Simulation summary

Q: What does r2SCAN+rVV10 give for the etch step (*Si)SiCl3 → *SiCl + SiCl2(g) (SiCl2 leaving; once the site has reacted with 2 Cl2) on Si0.5Ge0.5(100)-(2×1), with one Cl on each dimer atom (1.22 nm² cell) (remark: this method missed its lab check on desorption; a better way to the gas may need less; includes the strain of a crowded layer; one random arrangement of the alloy)?
A: The product desorption energy is 0.33 eV.